First-principles data

[r2SCAN] AcZn2PAs3N (space group Cm): average N nearest-neighbor distance = 1.641 Å, average As nearest-neighbor distance = 2.310 Å
[r2SCAN] Ga₂In₂PNAs₂ (space group Pm): average N nearest-neighbor distance = 1.966 Å, average P nearest-neighbor distance = 2.307 Å